At the AM05 level, Co2PtNi in I4/mmm (-3% biaxial strain in the (100) plane) shows a theoretical bandgap of 0.00 eV.
At the hybrid DFT (HSE06) level, alpha-PbBiVO₅ (under 10 GPa) shows a theoretical bandgap of 3.61 eV.